First-principles data

[PBE] Sn5Ge (P1), Al substituting for Sn (site 8 of 10), 1 in 20 (remark: doubtful: it includes the strain energy of another functional's geometry): substitution energy = 0.29 eV
[PBE] clinopyroxene magnesium metagermanate (001) (C2/c, no. 15), 10.3 Å thick film: electron affinity = 4.44 eV
[MACE-MPA-0 (machine-learned potential)] tetragonal Al2AsPO8 (I-4, no. 82): elastic Debye temperature = 383.8 K
[LDA] cubic NiCu2 (Fm-3m, no. 225) (remark: doubtful: it includes the strain energy of another functional's geometry): formation energy = 0.56 eV per atom
[PBE] monoclinic Sc5AlN6 (100) (C2/m, no. 12), 13.4 Å thick film: surface energy = 1.04 J/m²
[r2SCAN] rhombohedral Sn4S5Se3 (R3m, no. 160), neutral Se vacancy, supercell size: 24 atoms, reference: pure elements: formation energy = 1.68 eV
[r2SCAN+rVV10] α-GeSe (Pnma): formation energy = -0.21 eV per atom; vs experiment: formation enthalpy = -0.26066 eV/atom (298.15 K)
[r2SCAN] SnSi3 (P1) (remark: doubtful: it includes the strain energy of another functional's geometry): energy of mixing from Si and Sn in the R-3 structure = 95.40 meV/atom
[PBE+D3(BJ)] tetragonal copper indium telluride (P-4m2, no. 115), nanosheet, 5-layer: electron affinity = 4.18 eV
[HSE06@PBE] monoclinic MoSSe (Cm, no. 8), nanosheet, 4-layer (remark: doubtful): electron affinity = 3.79 eV
[PBEsol] hexagonal lanthana, neutral O vacancy (6-fold site), supercell of 30 atoms: mean outward shift of the defect site's first shell of neighbours = 0.069 Å, largest shift of a host atom = 0.069 Å
[WC] orthorhombic Ti3CN2 (Immm, no. 71), neutral Ti vacancy (site 1 of 2), supercell size: 30 atoms, reference: pure elements (remark: doubtful: it includes the strain energy of another functional's geometry): formation energy = 5.29 eV
[PBEsol] monoclinic TiNb2MoN4 (P2/m, no. 10): lattice constant a = 4.962 Å, lattice constant b = 2.883 Å, lattice constant c = 5.670 Å
[PBE] rhombohedral GaInAsBi (11-20) (R3m, no. 160), 8.9 Å thick film: surface energy = 0.34 J/m²
[r2SCAN] cubic Ti4C3N (Pm-3m, no. 221), F replacing N, 1 out of 4: density of states within about 0.4 eV of the Fermi level = 0.246 states/eV per atom
[PBE] trigonal LiAg (P3m1, no. 156), neutral Ag vacancy (site 2 of 2), supercell of 36 atoms: density of states within about 0.4 eV of the Fermi level = 0.345 states/eV per atom
[PBEsol] rhombohedral Zn5SSe2Te2 (11-20) (R3m, no. 160), 8.1 Å thick film: electron affinity = 3.63 eV
[MACE-MPA-0+D3(BJ) (machine-learned potential)] hexagonal WMo3S8 (P-6m2, no. 187), Sb replacing W, 1 out of 4: substitution energy = 4.89 eV
[PET-OMat-S (machine-learned potential)] tetragonal Fe6PtPd (P4/mmm, no. 123), neutral Pd on the Fe site (site 2 of 2), supercell size: 32 atoms, reference: pure elements: formation energy = -0.26 eV
[HSE06@PBE] triclinic lanthanum yttrium oxide (P1, no. 1), neutral O vacancy (site 1 of 9), supercell of 30 atoms: computed widest gap near the Fermi level = 3.865 eV, computed gap between filled and empty levels = 0.989 eV
[SevenNet-0+D3(BJ) (machine-learned potential)] PbSn3O4 (Amm2): formation energy = -1.37 eV per atom
[WC] tetragonal Ag6InSn (P4/mmm, no. 123): density of states within about 0.4 eV of the Fermi level = 0.308 states/eV per atom
[LDA] rhombohedral KO3Br (11-20) (R3m, no. 160), 17.8 Å thick film (remark: doubtful: it includes the strain energy of another functional's geometry): surface energy = 0.26 J/m²
[SevenNet-l3i5 (machine-learned potential)] monoclinic Cd3HgS4 (Cm, no. 8): formation energy = -0.52 eV per atom